{"compound": "LiAgF", "space_group": "P2/m", "system": "(1,1) superlattice", "method": "DFT-PBEsol", "mean bond length at the Ag site for 3-fold coordination [Å]": 2.751, "mean bond length at the Li site for 3-fold coordination [Å]": 1.819}